Computed values

Task: estimate the ωB97X-D3(BJ) result for the product complex for the gas-phase ligand-exchange reaction Nb(CH3)3Cl2 + BH3 → NbH(CH3)2Cl2 + BH2CH3 (S = 0).
Answer: Nb-H Mayer bond index for the longer of the additional bonds between the reactant fragments 0.24 and Hirshfeld fragment charge (first reactant) 0.10 e